Calculated properties

trigonal RuNi3Pt2 in P3m1 was studied in BLYP (remark: doubtful: it includes the strain energy of another functional's geometry), where its formation energy from the elements equals 0.15 eV atom⁻¹.

rhombohedral ZnAl4P4S in R3m was studied in SevenNet-0 (machine-learned potential), where its formation energy from the elements equals -0.68 eV atom⁻¹.

Within LDA, Co2PtPd in P4/mmm (-0.5% uniaxial strain along [001]) is found to have a volume of 12.4 Å^3/atom.

cubic LaMg5 in F-43m was studied in HSE06, where its volume equals 26.3 Å^3/atom.

orthorhombic Li2HgGeS2Se2 in Fmm2 (+2% biaxial strain parallel to (001)) was studied in WC, where its me* equals 0.16 m_0.

tetragonal Ni9AuPb2 in P4/mmm was studied in PBEsol, where its formation energy from the elements equals 0.12 eV atom⁻¹.

Within r²SCAN, monoclinic Sr3WO6 in C2/m (+2% biaxial strain parallel to (010)) is found to have a directionally averaged hole effective mass (harmonic mean) of 2.367 m_0, a strain energy of 7.449 meV atom⁻¹ and a ⟨σ∥⟩ (tension positive) of 4.042 GPa.

BaCdBiF in P4/nmm was studied in PBEsol, where its stiffness matrix element C33 equals 42.18 GPa, its stiffness matrix element C44 equals 7.03 GPa, its Poisson's ratio from the Hill-averaged bulk and shear moduli equals 0.353, its polycrystalline P-wave velocity equals 2.751 km s⁻¹, its isotropic aggregate VS equals 1.311 km s⁻¹ and its Debye temperature ΘD from the average sound velocity equals 148.1 K.